Calculated properties

| Crystal | Space group | System | Functional | Result |
|---|---|---|---|---|
| monoclinic MgCd2Zn3O6 | C2 | Sb replacing Cd, with 25% antimony | GGA-PBEsol | theoretical max. energy gap near E_F 0.857 eV; theoretical energy gap between occupied and unoccupied states 0.000 eV |
| orthorhombic ordered Nb0.5Ta0.5Si | Pmm2 | - | PW91 | N(E) within ~0.4 eV of E_F 0.406 states/eV per atom |